Computed values

Nb2VMn (space group Fm-3m)
functional: r2SCAN
D(E) averaged from about 0.2 eV below to about 0.2 eV above EF: 1.056 states/eV per atom
⟨vF⟩: 4.291 10⁵ m/s

TiZr2S2Se4 (space group C2/m), +1.5% biaxial strain in the (010) plane
functional: GFN1-xTB (tight binding)
remark: doubtful: it relaxed to a cell whose proportions differ from the given one's by over 8%
D(E) averaged from about 0.2 eV below to about 0.2 eV above EF: 1.098 states/eV per atom
average of the two in-plane principal stresses (tension taken as positive): 1.158 GPa

elemental lithium (space group Im-3m)
functional: HISS
D(E) averaged from about 0.2 eV below to about 0.2 eV above EF: 0.394 states/eV per atom
⟨vF⟩: 10.38 10⁵ m/s

BaPd2Pt2Ag (space group Imm2)
functional: HSEsol
D(E) averaged from about 0.2 eV below to about 0.2 eV above EF: 0.321 states/eV per atom

YPtPdIn (space group F-43m)
functional: WC
D(E) averaged from about 0.2 eV below to about 0.2 eV above EF: 0.479 states/eV per atom
⟨vF⟩: 7.087 10⁵ m/s

TaHfInC (space group P-3m1)
functional: r2SCAN
D(E) averaged from about 0.2 eV below to about 0.2 eV above EF: 0.258 states/eV per atom

LuHI (space group R-3m)
functional: rVV10
remark: doubtful: the average over energy may be far from the value at the Fermi level itself, and can even change the other way
D(E) averaged from about 0.2 eV below to about 0.2 eV above EF: 0.289 states/eV per atom

In3AlN2SbP (space group Cm)
functional: r2SCAN
D(E) averaged from about 0.2 eV below to about 0.2 eV above EF: 0.085 states/eV per atom

ZrNi5 (space group Cmmm)
functional: r2SCAN
D(E) averaged from about 0.2 eV below to about 0.2 eV above EF: 0.987 states/eV per atom

BaZn2AgSi (space group I4mm)
functional: r2SCAN
D(E) averaged from about 0.2 eV below to about 0.2 eV above EF: 0.371 states/eV per atom
direction-averaged ωp: 4.899 eV
ωp (basal plane): 4.883 eV
Drude plasma energy ħω_p along the c axis: 4.930 eV
orientationally averaged ρλ figure of merit: 15.43 10⁻¹⁶ Ω m²
basal-plane resistivity scaling figure of merit (ρ0λ): 14.46 10⁻¹⁶ Ω m²

LuIrSi3 (space group I4mm)
functional: vdW-DF-cx
D(E) averaged from about 0.2 eV below to about 0.2 eV above EF: 0.268 states/eV per atom

BaAuGa2Al (space group I-4m2)
functional: LDA
D(E) averaged from about 0.2 eV below to about 0.2 eV above EF: 0.441 states/eV per atom

TaCo4Al5 (space group P4/mmm)
functional: LDA
D(E) averaged from about 0.2 eV below to about 0.2 eV above EF: 0.498 states/eV per atom

Ti6IrBi (space group Pm-3), under biaxial strain of +0.5% in the (001) plane
functional: r²SCAN-L
D(E) averaged from about 0.2 eV below to about 0.2 eV above EF: 1.072 states/eV per atom

MnNi5P (space group P4/mmm)
functional: AM05
D(E) averaged from about 0.2 eV below to about 0.2 eV above EF: 0.422 states/eV per atom
electron spin polarization in an energy window around EF: 61.12 %
largest single-site spin moment (m_max): 3.290 μB

BaSrPdSi (space group R3m)
functional: HSE06
D(E) averaged from about 0.2 eV below to about 0.2 eV above EF: 0.536 states/eV per atom

VSeCl (space group C2/m), in the unit cell of VSCl
functional: PBEsol
D(E) averaged from about 0.2 eV below to about 0.2 eV above EF: 0.566 states/eV per atom
electron spin polarization in an energy window around EF: -15.06 %
largest single-site spin moment (m_max): 0.381 μB

HfNb3CN2 (space group Imm2)
functional: HSE03+SOC
D(E) averaged from about 0.2 eV below to about 0.2 eV above EF: 0.389 states/eV per atom

Cu5Sn2 (space group P4/mmm)
functional: HSE06
D(E) averaged from about 0.2 eV below to about 0.2 eV above EF: 0.250 states/eV per atom

TiNi5 (space group Cmmm)
functional: PBEsol
D(E) averaged from about 0.2 eV below to about 0.2 eV above EF: 1.050 states/eV per atom
G_VRH: 94.67 GPa
Young's modulus (Voigt–Reuss–Hill average): 248.4 GPa
Poisson's ratio νH in the Hill approximation: 0.312
polycrystalline longitudinal elastic wave velocity vl: 6.341 km/s
transverse elastic wave velocity in the polycrystal: 3.315 km/s

In2HfN3 (space group P-3m1)
functional: r²SCAN+SOC
D(E) averaged from about 0.2 eV below to about 0.2 eV above EF: 0.286 states/eV per atom

SnHg3STe3 (space group Pmm2)
functional: r2SCAN
D(E) averaged from about 0.2 eV below to about 0.2 eV above EF: 0.263 states/eV per atom

NiPt2Zn (space group P4/mmm)
functional: LAK
D(E) averaged from about 0.2 eV below to about 0.2 eV above EF: 0.501 states/eV per atom
⟨vF⟩: 5.213 10⁵ m/s
electron spin polarization in an energy window around EF: -36.83 %
largest single-site spin moment (m_max): 0.966 μB

gallium monotelluride (space group R-3m), uniaxially strained by -1.5% along [11-20]
functional: rVV10
D(E) averaged from about 0.2 eV below to about 0.2 eV above EF: 0.037 states/eV per atom
energy relative to the unstrained structure: 1.266 meV atom⁻¹
stress along the uniaxial loading direction (positive for tension): -0.875 GPa

Sc3CuZn3Si2 (space group P-62m)
functional: r²SCAN+SOC
D(E) averaged from about 0.2 eV below to about 0.2 eV above EF: 0.253 states/eV per atom

molybdenum diphosphide (space group C2/m)
functional: PBEsol
D(E) averaged from about 0.2 eV below to about 0.2 eV above EF: 0.221 states/eV per atom
G_VRH: 126.2 GPa
Young's modulus (Voigt–Reuss–Hill average): 311.4 GPa
Poisson's ratio νH in the Hill approximation: 0.234
polycrystalline longitudinal elastic wave velocity vl: 7.714 km/s
transverse elastic wave velocity in the polycrystal: 4.545 km/s

AuGaSSe (space group R3m), in the unit cell of InGaSSe
functional: HSE06+D3(BJ)
D(E) averaged from about 0.2 eV below to about 0.2 eV above EF: 0.468 states/eV per atom

TbSH (space group P4/nmm)
functional: HSE06
D(E) averaged from about 0.2 eV below to about 0.2 eV above EF: 1.076 states/eV per atom
electron spin polarization in an energy window around EF: -99.54 %
largest single-site spin moment (m_max): 5.955 μB

LaYAgCu (space group P4mm)
functional: SCAN+rVV10
D(E) averaged from about 0.2 eV below to about 0.2 eV above EF: 0.714 states/eV per atom
⟨vF⟩: 4.530 10⁵ m/s

In2Ga2N3As (space group Pmm2)
functional: MS2
D(E) averaged from about 0.2 eV below to about 0.2 eV above EF: 0.105 states/eV per atom

Si2GeAl (space group Cm)
functional: LAK
D(E) averaged from about 0.2 eV below to about 0.2 eV above EF: 0.257 states/eV per atom
⟨vF⟩: 9.668 10⁵ m/s

Ca2Tl3Al (space group Cm)
functional: r2SCAN
D(E) averaged from about 0.2 eV below to about 0.2 eV above EF: 0.418 states/eV per atom